Computed values

r2SCAN meta-GGA predicts that Dy5S4 (R-3m) has a ρ_calc of 7.72 g/cm³, a decomposition energy (negative if stable) of 25 meV atom⁻¹ and a density of states at the Fermi energy of 0.53 per eV per atom.

r2SCAN meta-GGA predicts that the (201) surface of CaPtAl6 (P4/mmm) has a surface formation energy of 1.21 J m⁻².